Crystal	Space group	Case	Method	Remark	Result
tetragonal Ni-Fe compound Ni₃Fe	P4/nmm, No. 129	(100)-oriented surface, 7.3-Å-thick slab	r²SCAN	-	mean NN distance 2.380 angstrom; z_max − z_min of the slab's atomic positions 6.018 angstrom; shortest interatomic distance 2.342 angstrom
Ru4Ir5	I4/mmm	neutral Ru vacancy, 27-atom cell, Ru-rich	r²SCAN	doubtful	E_f 2.59 eV